formula  space group  system  method  remark  result
Cu3In  P63/mmc  (0001) surface, 10.7 Å film  r2SCAN+D3(BJ)  doubtful: it includes the strain energy of another functional's geometry  surface energy per unit area 1.56 J/m^2
(111)-oriented L12 Rh3Ta surface  -  slab thickness = 6.7 Å  r2SCAN meta-GGA  -  DOS near E_F (about ±0.2 eV) 0.954 states/eV per atom
SnCdPAs  I212121, orthorhombic  -  r2SCAN meta-GGA  -  lattice parameter a 6.005 Å; unit cell dimension b 6.067 Å; lattice parameter c 11.81 Å
CaRbCl3  P4/mbm, tetragonal  -  DFT (PBEsol)  -  volume per atom 29.2 Å3/atom
ZnMgSr  P-6m2, hexagonal  substitutional Cd impurity at the Zn site, on 1 of 12 sublattice sites  HSE06 hybrid DFT  -  substitution energy -0.26 eV
Mg2Cd3S2Se3  Cm  -  MACE-MPA-0+D3(BJ) (machine-learned potential)  -  Hill-averaged shear modulus G_H 13.46 GPa; Hill-averaged Young's modulus 37.03 GPa; Hill-averaged Poisson ratio 0.376; longitudinal sound speed in the polycrystalline material 3.939 km s⁻¹; isotropic aggregate V_S 1.759 km s⁻¹; θ_D from elastic constants 198.9 K
Ge5Si4C  R3m  (11-20) surface, 3.8 Å film  mBEEF  -  calculated smallest valence-to-conduction band gap at the same k-point 0.313 eV
(010)-oriented CoNbHfSi2 surface  C2/m, monoclinic  slab thickness = 5.7 Å  MACE-MPA-0 (machine-learned potential)  -  surface energy per unit area 2.30 J/m^2
SrScAs  P4/nmm  (100) surface, 14.9 Å film  r2SCAN+D3(BJ)-ATM  -  DOS near E_F (about ±0.2 eV) 0.715 states/eV per atom
Ga2Ag5Ba  Immm, orthorhombic  -  r2SCAN meta-GGA  -  ΔE_f -0.15 eV per atom
BaCoF6  R-3m  -  r2SCAN meta-GGA  -  lattice parameter a 7.385 Å; lattice parameter c 7.114 Å
(110)-oriented RuV3 surface  Fm-3m, cubic  slab thickness = 4.2 Å  r2SCAN meta-GGA  -  mean nearest-neighbor separation 2.427 Å; slab thickness d between the centres of the outermost atoms 2.049 Å; minimum interatomic distance 2.416 Å
Pt2Rh4Sc2B  I4/mmm, tetragonal  -  HSE06 hybrid DFT  -  DOS near E_F (about ±0.4 eV) 0.518 states/eV per atom
Hf3S4Se2  P31m  neutral S-on-Se antisite, 27-atom cell  r2SCAN+D3(BJ)  -  average outward displacement of the defect's nearest neighbors -0.019 Å; greatest distance moved by any host atom 0.020 Å
BaIr2PdGa4  R-3m  -  WC  doubtful  DOS near E_F (about ±0.4 eV) 0.378 states/eV per atom
SnHf4C2Se  P-6m2, hexagonal  substitutional Br impurity at the Se site, on 1 of 4 sublattice sites  DFT-LDA  -  DOS near E_F (about ±0.4 eV) 0.309 states/eV per atom